Ca2RhPt3 in R-3m by DFT-LDA -> formation energy -0.9 eV per atom